Calculated properties

formula  space group  functional  result
tetragonal YPt6Sb  P4/mmm, no. 123  DFT-r2SCAN  density of states at the Fermi energy including spin-orbit interaction 0.33 per eV per atom
orthorhombic Cs2GaTiBr6  Immm, no. 71  r2SCAN+U+rVV10  mean atoms-in-molecules (AIM) basin volume for Cs 39.7 Å3; mean atoms-in-molecules (AIM) basin volume for Ga 20.3 Å3; mean atoms-in-molecules (AIM) basin volume for Ti 10.4 Å3; mean atoms-in-molecules (AIM) basin volume for Br 37.9 Å3